[r²SCAN+rVV10 shifted to the HSE06 gap] C26H20B2F8N8Pd in P-1: refractive index at 589 nm (at 31° from a) = 1.51, refractive index at 589 nm (at 37° from c) = 1.97, refractive index at 589 nm (at 41° from b) = 2.16
[r²SCAN+rVV10 shifted to the HSE06 gap] Ga4SnSb2Te in I-42m: refractive index at 589 nm (across c) = 5.00, refractive index at 589 nm (along c) = 4.92
[r²SCAN+rVV10 shifted to the HSE06 gap] trigonal Li2PdI6 in P-31m: refractive index at 589 nm (across c) = 2.79, refractive index at 589 nm (along c) = 2.34
[r²SCAN+rVV10 shifted to the HSE06 gap] NaNpCl5 in C2/c: refractive index at 589 nm (at 6° from c) = 1.71, refractive index at 589 nm (along b) = 1.78, refractive index at 589 nm (nearly perpendicular to the bc plane) = 1.79
[r²SCAN+rVV10 shifted to the HSE06 gap] monoclinic KCuInCl6 in C2: refractive index at 589 nm (at 40° from c) = 1.68, refractive index at 589 nm (at 45° from a) = 1.78, refractive index at 589 nm (along b) = 1.81
[r²SCAN shifted to the HSE06 gap] trigonal Rb2In4O7 in P-31m: refractive index at 589 nm (across c) = 1.98, refractive index at 589 nm (along c) = 1.92
[r²SCAN shifted to the HSE06 gap] LiTl2Rh3F12 in R-3m: refractive index at 589 nm (across c) = 1.87, refractive index at 589 nm (along c) = 1.79
[r²SCAN+rVV10 shifted to the HSE06 gap] triclinic SeF in P1: refractive index at 589 nm (at 42° from b) = 1.95, refractive index at 589 nm (at 47° from c) = 2.18, refractive index at 589 nm (along a) = 2.59
[r²SCAN+rVV10 shifted to the HSE06 gap] hexagonal CsMgI3 in P63/mmc: refractive index at 589 nm (across c) = 1.99, refractive index at 589 nm (along c) = 1.98
[r²SCAN shifted to the HSE06 gap] orthorhombic Ca2HfO4 in Pbam: refractive index at 589 nm (along a) = 1.91, refractive index at 589 nm (along b) = 1.91, refractive index at 589 nm (along c) = 1.95
[r²SCAN+rVV10 shifted to the HSE06 gap] C24H28Ni2 in P-1: refractive index at 589 nm (at 10° from b) = 1.82, refractive index at 589 nm (at 46° from a) = 1.83, refractive index at 589 nm (at 41° from c) = 2.68
[r²SCAN+rVV10 shifted to the HSE06 gap] triclinic C22H16Cl2N6O4 in P-1: refractive index at 589 nm (at 27° from a) = 1.66, refractive index at 589 nm (at 12° from c) = 1.99, refractive index at 589 nm (at 37° from b) = 2.16
[r²SCAN+U shifted to the HSE06 gap] trigonal MnPaReO6 in P-31c: refractive index at 589 nm (across c) = 1.57, refractive index at 589 nm (along c) = 1.79
[r²SCAN shifted to the HSE06 gap] R-Nb2O5 in C2/m: refractive index at 589 nm (along b) = 2.11, refractive index at 589 nm (at 11° from a) = 2.12, refractive index at 589 nm (at 12° from c) = 2.31; vs experiment: Nb2O5 (B, C2/c): refractive index = 2.64 (at 632.8 nm)
[r²SCAN+rVV10 shifted to the HSE06 gap] RbLaMgBr6 in P-31c: refractive index at 589 nm (across c) = 1.77, refractive index at 589 nm (along c) = 1.73
[r²SCAN shifted to the HSE06 gap] tetragonal Ca3NpN4 in I4/mmm: refractive index at 589 nm (across c) = 2.73, refractive index at 589 nm (along c) = 2.61
[r²SCAN+rVV10 shifted to the HSE06 gap] monoclinic RbTaOBr4 in C2: refractive index at 589 nm (along b) = 2.04, refractive index at 589 nm (nearly perpendicular to the ab plane) = 2.19, refractive index at 589 nm (at 3° from a) = 2.24
[r²SCAN shifted to the HSE06 gap] Rb3Tl(SeO4)2 in P-3m1: refractive index at 589 nm (across c) = 1.73, refractive index at 589 nm (along c) = 1.76
[r²SCAN+rVV10 shifted to the HSE06 gap] orthorhombic BaLaNiSe3 in Cmcm: refractive index at 589 nm (along a) = 2.77, refractive index at 589 nm (along b) = 2.18, refractive index at 589 nm (along c) = 2.16
[r²SCAN+rVV10 shifted to the HSE06 gap] tetragonal AuInSe2 in P42/m: refractive index at 589 nm (across c) = 2.63, refractive index at 589 nm (along c) = 2.66
[r²SCAN+rVV10 shifted to the HSE06 gap] monoclinic C2H8AsNO3 in P21: refractive index at 589 nm (along b) = 1.67, refractive index at 589 nm (nearly perpendicular to the ab plane) = 1.68, refractive index at 589 nm (at 5° from a) = 1.70
[r²SCAN shifted to the HSE06 gap] CeP5 in P21/m: refractive index at 589 nm (at 18° from b) = 3.86, refractive index at 589 nm (at 20° from c) = 3.91, refractive index at 589 nm (nearly perpendicular to the bc plane) = 3.97
[r²SCAN+rVV10 shifted to the HSE06 gap] RbKSiSeS2 in C2/m: refractive index at 589 nm (along b) = 1.91, refractive index at 589 nm (at 25° from c) = 2.01, refractive index at 589 nm (at 12° from a) = 2.06
[r²SCAN+rVV10 shifted to the HSE06 gap] rhombohedral Zn(NO3)2 in R3: refractive index at 589 nm (across c) = 1.92, refractive index at 589 nm (along c) = 1.50
[r²SCAN+rVV10 shifted to the HSE06 gap] rhombohedral K3Ag3As2 in R-3m: refractive index at 589 nm (across c) = 3.67, refractive index at 589 nm (along c) = 3.26
[r²SCAN+rVV10 shifted to the HSE06 gap] monoclinic K3Pb2NbS6 in C2/m: refractive index at 589 nm (along a) = 1.57, refractive index at 589 nm (along b) = 1.59, refractive index at 589 nm (perpendicular to the ab plane) = 2.70
[r²SCAN+rVV10 shifted to the HSE06 gap] triclinic LuPS4 in P-1: refractive index at 589 nm (at 28° from c) = 2.31, refractive index at 589 nm (at 23° from b) = 2.40, refractive index at 589 nm (nearly perpendicular to the bc plane) = 2.50
[r²SCAN+rVV10 shifted to the HSE06 gap] Rb2GeSe3 in C2/m: refractive index at 589 nm (along b) = 2.11, refractive index at 589 nm (at 19° from a) = 2.23, refractive index at 589 nm (at 15° from c) = 2.24
[r²SCAN shifted to the HSE06 gap] tetragonal Cs2Ce(AsO4)2 in I41/amd: refractive index at 589 nm (across c) = 1.88, refractive index at 589 nm (along c) = 1.93
[r²SCAN shifted to the HSE06 gap + SOC] rhombohedral K2PbGeBr6 in R3: refractive index at 589 nm (across c) = 2.48, refractive index at 589 nm (along c) = 2.43
[r²SCAN shifted to the HSE06 gap] tetragonal Fr2ZnF5 in P4/mmm: refractive index at 589 nm (across c) = 1.91, refractive index at 589 nm (along c) = 1.50
[r²SCAN shifted to the HSE06 gap] Mg2[B2O4(OH)](OH) in P21/c: refractive index at 589 nm (at 3° from a) = 1.57, refractive index at 589 nm (along b) = 1.63, refractive index at 589 nm (nearly perpendicular to the ab plane) = 1.64; vs experiment: refractive index = 1.649 (szaibelyite, at 589 nm, single value)